{"compound": "ordered ZnTe₀.₅S₀.₅", "space_group": "I4̄2d", "method": "derived from r2SCAN and from the RPA on the volume (on r2SCAN's orbitals)", "shrinkage by the RPA [%]": -0.2}
{"compound": "ordered In₀.₅Ga₁.₅O₃", "space_group": "Cm", "method": "r2SCAN+rVV10", "shear modulus [GPa]": 55, "Young's modulus [GPa]": 128}
{"compound": "hafnium gallium nitride (Hf₂GaN)", "space_group": "P6₃/mmc", "method": "r2SCAN", "bulk modulus [GPa]": 172}
{"compound": "α-AlF3", "space_group": "R-3c", "system": "ion: F, by: vacancy, directions: 1", "method": "a search for hops corrected in HSE06 (with a learned potential, which alone relaxed some or all structures)", "migration barrier for F by vacancies along the easiest path, by HSE06 [eV]": 0.59}
{"compound": "Hf₁₅SiO₃₂", "space_group": "P1", "method": "HSE06", "magnetic moment [μB per atom]": 0.00}
{"compound": "cesium potassium antimonide(111) surface", "space_group": "Fm3̄m", "method": "r2SCAN+rVV10", "remark": "may be polar", "surface energy [J/m²]": 0.40}
{"compound": "Nb-Mn-Fe-In compound Nb₃Mn₇FeIn", "space_group": "P3m1", "method": "r2SCAN", "largest atomic moment [μB]": 3.00, "magnetisation [T]": 0.00, "size of the spin polarisation at Fermi level [%]": 0.00}
{"compound": "nickel iron sulfide (Ni₃FeS₄)", "space_group": "P4̄3m", "method": "r2SCAN", "bulk modulus [GPa]": 54}
{"compound": "Co3InN", "space_group": "Pm-3m", "method": "r2SCAN", "bulk modulus [GPa]": 214}
{"compound": "titanium arsenide (Ti₄As₃)", "space_group": "I4̄3d", "system": "(310) surface", "method": "r2SCAN", "surface energy [J/m²]": 1.32}
{"compound": "Heusler Pd2HfAl", "space_group": "Fm-3m", "method": "r2SCAN", "volume [Å³ per atom]": 16.2}
{"compound": "YAsS4", "space_group": "P-1", "method": "HSE06", "theoretical least direct gap [eV]": 2.44, "theoretical band gap with spin-orbit coupling [eV]": 2.38}
{"compound": "Fe7Al3", "space_group": "C2/m", "method": "r2SCAN", "density [g/cm³]": 6.36, "energy above competing phases [meV/atom]": 36, "cohesive energy [eV/atom]": 4.52, "states at Fermi level [per eV per atom]": 0.41}
{"compound": "Al5O6(BO3)", "space_group": "Cmc21", "method": "HSE06", "theoretical band gap [eV]": 6.79}
{"compound": "HfSb", "space_group": "Cmcm", "method": "rev-vdW-DF2", "volume [Å³ per atom]": 22.7}
{"compound": "LiMnAlF6", "space_group": "P-31c", "method": "r2SCAN+rVV10", "largest atomic moment [μB]": 4.29, "magnetisation [T]": 0.00, "lead of parallel spins over the best other order [meV per magnetic atom]": -1}